Calculated properties

Fe-substituted polar orthorhombic ZrO2 with Fe on 18.8% of cation sites and 4.69% of the O sites vacant to compensate it, unstressed, disorder represented by a single Zr26Fe6O61 quasirandom cell by r²SCAN+rVV10 → Q_Bader(Fe), mean 1.85 e, Q_Bader(Zr), mean 2.68 e, Q_Bader(O), mean -1.32 e